First-principles data

## 4H-SiC, carbon monovacancy (V_C), 4H structure, k site of the C sublattice, defect charge +2
PBEsol (partly with r2SCAN force constants) + T-matrix results
remark: not checked against measurements; the defect's scattering is probably a little low; a charged defect's resonance can depend on the cell's size; from a small supercell, whose images affect the defect strongly; a lower structure may have been missed; this charge state may not be the stable one
lowest resonant phonon-scattering frequency (sharp or broad, from the scattering phase shifts): 4.7 THz